crystal, symmetry, case, functional, remark, surface energy [J/m2]
Sc2ZrAl6, P6/mmm, "(10-10) surface, 19.9 Å film", r2SCAN, -, 1.36
InAlAsSb, P3m1, "(11-20) surface, 6.5 Å film", HSE06, -, 0.48
InAuY(10-10) surface, P-62m, film thickness 13.2 Å, LDA, doubtful: it includes the strain energy of another functional's geometry, 1.66
GaCu2Hf2(100) surface, P4/mbm, film thickness 13.0 Å, HISS, doubtful: it includes the strain energy of another functional's geometry, 2.01
Ti3VC2Sb2, P3m1, "(11-20) surface, 4.8 Å film", PBEsol, -, 2.01
InGa4As4Sb, Imm2, "(010) surface, 8.3 Å film", PET-OMAD-S (machine-learned potential), -, 0.57
Ti2NbAl5, I4/mmm, "(100) surface, 3.9 Å film", HISS, doubtful: it includes the strain energy of another functional's geometry, 2.02
Mn5Ge, Cmmm, "(100) surface, 7.4 Å film", r2SCAN, doubtful: it includes the strain energy of another functional's geometry, 2.44
AgBaF5(010) surface, P-1, film thickness 13.5 Å, AM05, doubtful: it includes the strain energy of another functional's geometry, 0.38
Al2B2P3Sb(11-20) surface, R3m, film thickness 7.3 Å, r2SCAN, -, 0.85
HfZrGa2, I41md, "(110) surface, 8.1 Å film", r2SCAN, -, 1.78
Sc3Ru2IrAl3, P-62m, "(10-10) surface, 17.6 Å film", PET-OMat-S (machine-learned potential), -, 1.53
half-Heusler MgPdSb, F-43m, "(110) surface, 19.9 Å film", HISS, doubtful: it includes the strain energy of another functional's geometry, 0.96
Ag4BaSb2(100) surface, P4_2/mnm, film thickness 8.5 Å, r2SCAN, -, 0.53
Sr3Zn2Sn2, Immm, "(010) surface, 12.0 Å film", r2SCAN, -, 0.86
YB4 (yttrium tetraboride), P4/mbm, "(101) face, film thickness 6.9 Å", TM, doubtful: it includes the strain energy of another functional's geometry, 2.60
Ag2SrTe2(10-11) surface, P-3m1, film thickness 10.6 Å, N12, doubtful: it includes the strain energy of another functional's geometry, 0.13
ZnCdSe2(11-20) surface, R3m, film thickness 8.3 Å, r2SCAN, -, 0.33
Ga2FeY8(100) surface, C2/m, film thickness 8.5 Å, MS0, doubtful: it includes the strain energy of another functional's geometry, 1.15
Cu2V(10-11) surface, P6/mmm, film thickness 10.0 Å, LDA, doubtful: it includes the strain energy of another functional's geometry, 2.32
Zn8Ag2Ir(001) surface, Immm, film thickness 11.3 Å, PET-MAD-S 1.6 (machine-learned potential), -, 1.03
Si2CGe(110) surface, Fmm2, film thickness 13.0 Å, HSE06, doubtful: it includes the strain energy of another functional's geometry, 1.18
Mo6Ta5Hf(001) surface, Immm, film thickness 6.8 Å, PBEsol, -, 3.03
AlV3Nb2(10-10) surface, P6_3/mmc, film thickness 8.4 Å, SG4, doubtful: it includes the strain energy of another functional's geometry, 2.84
HgK2Cs2Sb2(11-20) surface, R-3m, film thickness 12.2 Å, HSE06, -, 0.19
GaIn2P2Sb(100) surface, I-4m2, film thickness 6.3 Å, r2SCAN, -, 0.62
Cu13Au2(001) surface, P-1, film thickness 11.0 Å, r2SCAN, -, 1.61
AlAg4Sc5(110) surface, P4/mmm, film thickness 9.6 Å, LDA, doubtful: it includes the strain energy of another functional's geometry, 1.42
Hf2S3, R-3, "(11-20) surface, 9.1 Å film", PBEsol, -, 0.91
Al5NiCo4(101) surface, P4/mmm, film thickness 11.0 Å, MEAM (force field), -, 2.05
PtCa2O4(100) surface, Pbam, film thickness 11.4 Å, PBEsol, -, 1.87
WNb2TaC4(11-20) surface, R3m, film thickness 6.3 Å, r2SCAN+SOC, doubtful: it includes the strain energy of another functional's geometry, 3.00